Simulation summary

BaMgIn3 (No. 119), +0.75% uniaxial strain along [100]
functional: SevenNet-0 (machine-learned potential)
E_strained − E_unstrained: 0.177 meV/atom
σ_uniaxial (tensile > 0): 0.261 GPa

S (No. 15), +3% shear strain between [010] and [001]
functional: r2SCAN meta-GGA
conduction-band effective mass: 0.55 m_e

Sc3SiS2 (No. 71), -0.5% biaxial strain in the (001) plane
functional: PET-OMat-S (machine-learned potential)
mean atomic volume: 19 Å^3/atom

CsRbPdSe2 (No. 12), C2/m order with 43% unlike pairs
functional: HSE06 hybrid DFT
theoretical electronic band gap: 1.9 eV

Sr2UCu2S5 (No. 12), +1% uniaxial strain along [001]
functional: DFT (PBEsol)
mean atomic volume: 21 Å^3/atom

MoPd7 (No. 139), -2.25% biaxial strain in the (100) plane, other dimensions held
functional: r2SCAN meta-GGA
near-Fermi-level density of states (DOS, window half-width ≈ 0.2 eV): 0.804 states/eV per atom
E_strained − E_unstrained: 22.23 meV/atom
average in-plane stress (tensile positive): -11.36 GPa

MoPt2S6 (No. 12)
functional: rev-vdW-DF2
ΔE_f: -0.5 eV/atom

Cs3SO4H (No. 215), on the lattice of Cs3SO4F
functional: DFT (PBEsol)
B_0: 24 GPa

KRuO3 (P21/c)
functional: DFT (PBEsol)
remark: doubtful: the cell isn't fully relaxed
largest local spin magnetic moment μ_spin: 0.110 μ_B

Ti5Ir4Al (P4/mmm)
functional: DFT-LDA
near-Fermi-level density of states (DOS, window half-width ≈ 0.2 eV): 1.081 states/eV per atom
elastic modulus C11: 148.9 GPa
elastic modulus C12: 312.0 GPa
elastic modulus C13: 178.8 GPa
elastic modulus C33: 302.7 GPa
elastic modulus C44: 82.77 GPa

B7N2P5 (No. 119)
functional: r2SCAN meta-GGA
remark: doubtful
imaginary refractive index (589 nm): 0.090

Ni3N (No. 182), +1% biaxial strain in the (10-10) plane
functional: r2SCAN meta-GGA
near-Fermi-level density of states (DOS, window half-width ≈ 0.2 eV): 0.575 states/eV per atom
E_strained − E_unstrained: 1.770 meV/atom
average in-plane stress (tensile positive): 2.909 GPa

C8H14O4 (No. 1), at 1 GPa
functional: rVV10
remark: doubtful
conduction-band effective mass: 6.08 m_e

TiCu2 (No. 63), +1.5% uniaxial strain along [001]
functional: vdW-DF3-opt1
theoretical electronic band gap: 0.0 eV

LiH (No. 225)
functional: AM05
Poisson's ratio (Hill): 0.060
polycrystalline P-wave velocity: 10.95 km/s
shear sound speed (polycrystalline): 7.491 km/s
Debye temperature Θ_D from the average sound velocity: 1208 K
lab value: Poisson's ratio 0.089 (polycrystal, 298 K, 7Li isotope, Voigt average of single-crystal constants, ultrasound), longitudinal speed of sound 10.15 km/s (polycrystal, 298 K, 7Li isotope, Voigt average of single-crystal constants, ultrasound), transverse speed of sound 6.7 km/s (polycrystal, 298 K, 7Li isotope, shock waves), Debye temperature 1190 K (calorimetric, 7Li isotope, low-temperature value)

KLaCl4 (No. 123)
functional: HSE06 hybrid DFT
crystal density: 3.004 g cm⁻³
avg. NN distance r_NN: 2.985 angstrom
a-axis length: 4.874 angstrom
lattice constant c: 7.440 angstrom
average distance from the Cl site to its 9 nearest neighbors: 3.263 angstrom

Cd7S5Se2 (No. 12)
functional: MACE-MPA-0 (machine-learned potential)
remark: without LO-TO splitting
maximum zone-center phonon frequency (no LO-TO splitting): 235 cm⁻¹

MnPt6In (No. 123)
functional: WC
magnetization M: 0.5 μ_B/atom

Ca2Al2Se3Te2 (No. 164)
functional: PET-OMAD-S+D3(BJ) (machine-learned potential)
B_0: 41 GPa

8H-SiC, -1.6% biaxial strain in the (11-20) plane
functional: TASK
conduction-band effective mass: 0.35 m_e
lab value: unstrained SiC (alpha, wurtzite, P63mc): electron mass 0.6 m_e (300 K)

ScPdAs2 (No. 129)
functional: DFT (PBEsol)
crystal density: 7.314 g cm⁻³
avg. NN distance r_NN: 2.686 angstrom
a-axis length: 3.898 angstrom
lattice constant c: 9.004 angstrom
average distance from the Sc site to its 12 nearest neighbors: 2.934 angstrom

MgBAsO5 (No. 152)
functional: r2SCAN meta-GGA
ΔE_f: -2.1 eV/atom

AgIn3As2S2 (No. 115)
functional: vdW-DF-C09
ΔE_f: -0.3 eV/atom

MoPt4S6Se4 (No. 156)
functional: rev-vdW-DF2
ΔE_f: -0.4 eV/atom

SrMg2Ag (No. 63)
functional: DFT-LDA
remark: doubtful: the k-mesh, or the interpolation on it, may be too coarse
near-Fermi-level density of states (DOS, window half-width ≈ 0.2 eV): 0.569 states/eV per atom

octafluoronaphthalene (C10F8)
functional: DSH
theoretical minimum direct energy gap: 5.976 eV

BeCu2SiTeSe3 (No. 1), P1 order with 50% unlike pairs
functional: PET-OMat-S (machine-learned potential)
E_rel (reference: P1 ordering, 67% unlike pairs): 98.03 meV/atom

Ti3Ga (No. 139)
functional: DFT (PBEsol)
near-Fermi-level density of states (DOS, window half-width ≈ 0.2 eV): 0.932 states/eV per atom
average Fermi velocity: 2.521 10⁵ m/s

MnFe2Si (No. 225)
functional: PBEsol+SOC
remark: doubtful: the average over energy may be far from the value at the Fermi level itself, and can even change the other way
near-Fermi-level density of states (DOS, window half-width ≈ 0.2 eV): 1.003 states/eV per atom

Co6PtNi5 (No. 71)
functional: MACE-MPA-0 (machine-learned potential)
ΔE_f: 0.0 eV/atom

Zn2Cd3SSe4 (No. 44)
functional: DFT (PBEsol)
remark: doubtful
relative permittivity ε_r (electronic contribution, averaged over directions): 7.639
polarization-averaged long-wavelength refractive index: 2.764

CsRbH2 (No. 123), +2.4% biaxial strain in the (110) plane
functional: DFT (PBEsol)
remark: without LO-TO splitting
maximum zone-center phonon frequency (no LO-TO splitting): 698 cm⁻¹